Calculated properties

Formula  Symmetry  Case  Method  Remark  Result  lab value
Pt₃SnS₂Se₆  -  sheet, uniaxial ε = -0.8% along the shortest lattice translation  GGA-PBE  -  E_vac − E_CBM 4.5 eV  -
ReSTe  No. 187  -  PBE+D3(BJ)  without LO-TO splitting  top zone-centre optical mode 365 1/cm  -
CaF2  Fm-3m  -  GGA-PBE  -  static dielectric constant 8  static permittivity 6.81 (cubic, single crystal, 300 K)
gold gallium telluride AuGaTe₂  No. 156  (0001) in-plane biaxial strain of +1%  optB88-vdW  -  average volume per atom 33 Å³/atom  -